neutral OV center in 3C-SiC with a back C atom under (−1, +1, +0.5)% strain
functional: ΔSCF r2SCAN with Berry-phase dipoles
Stark dipole along z: -0.410 D